Computed values

Task: estimate the DD-r2SCANH result for ZnNiO₂ (Pmmm).
Answer: calculated VBM–CBM gap 2.78 eV

Q: What does DFT-LDA give for Rh₃Zn (P4/mmm)?
A: The ΔHf is -0.14 eV atom⁻¹.

Q: What does Stillinger-Weber (force field) give for Cd₅STe₄ (R3m) (+1.6% axial strain along [11̄00] at fixed cross-section)?
A: The minimum optical phonon frequency ω_min at the Γ point (imaginary modes negative) is 31.67 cm⁻¹.

Q: What does DFT (PBEsol) give for NaVTe3 (C2221)?
A: The minimum optical phonon frequency ω_min at the Γ point (imaginary modes negative) is -25.21 cm⁻¹.

Task: estimate the AM05+U result for BaTiO3 (Amm2) (+3.38% shear strain between [100] and [001]).
Answer: ⟨ε∞⟩ 5.394 and n∞ (orientational average) 2.322
In experiments on unstrained BaTiO3 (P4mm), the electronic permittivity is 5.76 (approximate, square of visible refractive index 2.4). In experiments on unstrained BaTiO3 (orthorhombic, Amm2), the refractive index is 2.395 (at 589 nm, least principal value).

Q: What does PET-OMat-S (machine-learned potential) give for Hf₂ZrInC (P4/mmm) (lattice fixed to that of Hf₂TiInC) (remark: without LO-TO splitting)?
A: The ω_max(Γ) is 773 cm⁻¹.

Q: What does PET-MAD-S 1.6 (machine-learned potential) give for Sc2CF2 (P-3m1)?
A: The ΔHf is -2.73 eV atom⁻¹.

Task: estimate the DFT (PBEsol) result for Cr₂Mn₃Al (P4/mmm) (+1.5% (001) biaxial strain).
Answer: minimum optical phonon frequency ω_min at the Γ point (imaginary modes negative) 82.58 cm⁻¹

Q: What does revTPSS give for MgVO₃ (Cmcm) (+0.8% (100) biaxial strain)?
A: The magnetic moment is 0.20 Bohr magnetons per atom.

Task: estimate the optB88-vdW result for Pb3CdSe4 (R-3m) (remark: doubtful: it includes the strain energy of another functional's geometry).
Answer: ΔHf -0.56 eV atom⁻¹

Q: What does hybrid DFT (HSE06) give for RuPb₂ (I4/mcm) (P = 4.5 GPa)?
A: The electronic density of states near the Fermi level (within about 0.2 eV) is 0.502 states/eV per atom.

Task: estimate the r2SCAN+D4 result for InGaSSe2 (Cc) (remark: doubtful: it includes the strain energy of another functional's geometry).
Answer: mixing energy relative to In₂SSe₂ and Ga₂SSe₂ in the I41md structure -2.347 meV/atom

Task: estimate the PET-OMAD-S (machine-learned potential) result for LiBaAs (P6̄m2).
Answer: bulk modulus K 35 GPa

Q: What does hybrid DFT (HSE06) give for NbRu2Al (Fm-3m) (-1.6% uniaxial strain along [001]) (remark: without LO-TO splitting)?
A: The ω_max(Γ) is 326 cm⁻¹.

Q: What does HSE06+BSE give for InSBr (P3m1)?
A: The 589 nm refractive index with excitonic contributions included is 2.541.

Task: estimate the DFT (PBEsol) result for Cd₂SSe (P4̄m2) (+4.5% (110) biaxial strain).
Answer: calculated VBM–CBM gap 0.41 eV

Task: estimate the DFT (r2SCAN) result for CaYTiPt2 (I-4m2).
Answer: calculated density 8.200 g cm⁻³, avg. NN distance rNN 2.822 angstrom, a-axis length 4.562 angstrom, lattice parameter c 11.04 angstrom and ⟨d⟩ from the Y site to its 4 NNs 2.705 angstrom

Q: What does DFT (PBEsol) give for BaSrTa2O6 (P4/mmm) (remark: without LO-TO splitting)?
A: The ω_max(Γ) is 667 cm⁻¹.

Q: What does DFT (r2SCAN) give for Cu₃ZnGa₂ (P4/mmm)?
A: The electronic density of states near the Fermi level (within about 0.2 eV) is 0.223 states/eV per atom.

Task: estimate the DFT (r2SCAN) result for SnSi₅C₆ (Pmm2).
Answer: directionally averaged hole effective mass (harmonic mean) 0.589 m_0, GH 176.2 GPa, modulus of elasticity (Hill average) 412.4 GPa, ν_VRH 0.171 and hardness (Vickers, empirical estimate) 26.60 GPa

Task: estimate the DFT (r2SCAN) result for Rb₂CsTcO₄ (I4̄).
Answer: calculated density 4.318 g cm⁻³, avg. NN distance rNN 2.206 angstrom, a-axis length 6.469 angstrom, lattice parameter c 8.560 angstrom and ⟨d⟩ from the Cs site to its 4 NNs 2.920 angstrom

Task: estimate the vdW-DF-cx result for Mg₂CdO₃ (P3̄m1).
Answer: calculated minimum vertical band gap 2.234 eV

Task: estimate the PET-OMat-S+D3(BJ) (machine-learned potential) result for In₂Ga₂SSe₃ (Pm) (-3% biaxial strain in (001), no Poisson relaxation).
Answer: total energy per atom referenced to zero strain 15.60 meV/atom and mean in-plane stress σ∥ (positive = tensile) -3.438 GPa

Task: estimate the WC result for Sr₂ScWS₃O₃ (Cm).
Answer: volume per atom 17.6 Å3/atom

Q: What does BEEF-vdW give for Ta₂PtTi₃ (R3̄m) (remark: doubtful: it includes the strain energy of another functional's geometry)?
A: The ΔHf is -0.30 eV atom⁻¹.

Task: estimate the DFT (PBEsol) result for Mg₃HgO₄ (C2/m) (remark: doubtful).
Answer: static k value 19.3

Task: estimate the SevenNet-l3i5 (machine-learned potential) result for Al₆TeO₁₂ (R3̄).
Answer: minimum optical phonon frequency ω_min at the Γ point (imaginary modes negative) 213.6 cm⁻¹

Q: What does ωB97X give for AgCs₂GaF₆ (P3̄m1)?
A: The calculated VBM–CBM gap is 10.04 eV.

Q: What does HSE06+D3(BJ) give for TeSe3O8 (Ama2)?
A: The minimum optical phonon frequency ω_min at the Γ point (imaginary modes negative) is 27.42 cm⁻¹.

Task: estimate the DD-RSH-CAM result for Rb₃K₃OTe₂ (Fmm2).
Answer: calculated VBM–CBM gap 2.94 eV

Q: What does DFT (r2SCAN) give for Zn₂CuAl (Cmmm)?
A: The calculated density is 6.665 g cm⁻³, the avg. NN distance rNN is 2.574 angstrom, the a-axis length is 5.147 angstrom, the length of lattice vector b is 7.555 angstrom, the lattice parameter c is 2.836 angstrom and the ⟨d⟩ from the Zn site to its 12 NNs is 2.695 angstrom.

Q: What does PET-OMAD-S (machine-learned potential) give for W₃Mo₅ (C2)?
A: The bulk modulus K is 274 GPa.